Calculated properties

When a single I-for-Si substitution 4.5 Å deep in the Mo/Si-terminated (110) slab of tetragonal MoSi2 is calculated with rev-vdW-DF2, the I z-coordinate relative to the top atoms of the clean slab (positive towards vacuum) is -4.49 angstrom, the off-centre displacement of the iodine atom is 0.06 angstrom, the shortest I–Mo distance is 2.64 angstrom, the shortest I–Si distance is 2.75 angstrom, the partial charge on I from Bader analysis is -0.29 e and the maximum host-atom displacement Δr_max is 0.25 angstrom.